[r2SCAN] TiGa2RbSbO8 in P42/m, face: (1 2 2): proportion of the equilibrium crystal habit covered by {122} faces = 28 %